DFT results

Q: What does r²SCAN give for the Zn-H pair (Zn<sub>Al</sub>–H<sub>i</sub>) in aluminium nitride (AlN) (spin state with total moment 0 μB for defect charge 0 and 1 μB for defect charge -1, metastable form of the defect at charge 0) (remark: one charge is never the lowest (negative U); one vibration describes it poorly; from an extrapolated curve; such values missed their lab check)?
A: The HR factor, q = -1, starting at the q = 0 geometry is 99.

Q: What does DD-r2SCAN give for the H-O pair (H<sub>i</sub>–O<sub>i</sub>) in bixbyite indium sesquioxide in Ia-3, cubic (spin state with total moment 0 μB for defect charge +1 and 1 μB for defect charge 0, metastable form of the defect at charge +1) (remark: a lower electronic state was found; one charge is never the lowest (negative U); one vibration describes it poorly; such values missed their lab check)?
A: The HR factor, q = +1, starting at the q = 0 geometry is 62, the accepting-mode phonon energy ħΩ for charge state +1, along the +1/0 configuration coordinate is 43 meV and the accepting-mode phonon energy ħΩ for charge state 0, along the +1/0 configuration coordinate is 34 meV.

Task: estimate the HSE06 result for a N substitutional on O (N<sub>O</sub>) in argutite (germanium oxide) (total magnetic moment 0 μB for q = +3 and 1 μB for q = +2) (remark: it has rearranged away from the named sites; one charge is never the lowest (negative U); the same atoms are lower as another defect; a lower electronic state was found; one vibration describes it poorly; such values missed their lab check).
Answer: HR factor, q = +3, starting at the q = +2 geometry 36, accepting-mode phonon energy ħΩ for charge state +3, along the +3/+2 configuration coordinate 52 meV and accepting-mode phonon energy ħΩ for charge state +2, along the +3/+2 configuration coordinate 42 meV

Task: estimate the r²SCAN result for interstitial N in monoclinic ZrO2 in P21/c (net spin 0 μB at charge +1 and 1 μB at charge 0, in a metastable form at charge +1) (remark: a lower electronic state was found; one charge is never the lowest (negative U); one vibration describes it poorly; from an extrapolated curve; such values missed their lab check).
Answer: HR factor, q = 0, starting at the q = +1 geometry 120